At the HSE06 + spin-orbit coupling level, negative charge carriers (e⁻) in Lu3NbO7 (No. 2) shows a Seebeck coefficient at 600 K (doping 1e+18 per cm³) of -716 μV/K, a Seebeck coefficient at 600 K (doping 1e+19 per cm³) of -518 μV/K, a Seebeck coefficient at 600 K (doping 1e+20 per cm³) of -321 μV/K and a Seebeck coefficient at 600 K (doping 1e+21 per cm³) of -136 μV/K.
At the HSE06 + spin-orbit coupling level, negative charge carriers (e⁻) in Ag2HfO6Te (No. 146) shows a Seebeck coefficient at 300 K (doping 1e+18 per cm³) of -369 μV/K, a Seebeck coefficient at 300 K (doping 1e+19 per cm³) of -182 μV/K and a Seebeck coefficient at 300 K (doping 1e+20 per cm³) of -54 μV/K.
At the r²SCAN + spin-orbit coupling level, hole transport in AsISe (No. 14) shows a Seebeck coefficient at 600 K (doping 1e+18 per cm³) of 719 μV/K, a Seebeck coefficient at 600 K (doping 1e+19 per cm³) of 521 μV/K, a Seebeck coefficient at 600 K (doping 1e+20 per cm³) of 322 μV/K and a Seebeck coefficient at 600 K (doping 1e+21 per cm³) of 122 μV/K.
According to r²SCAN, CaN10Si7 (No. 7) (remark: without LO-TO splitting) has a highest zone-center phonon of 1173 cm⁻¹.